First-principles data

At the r²SCAN level, intermetallic WPd$_3$ (I4/mmm) (remark: without LO-TO splitting) shows a maximum zone-center phonon frequency (no LO-TO splitting) of 227 cm⁻¹.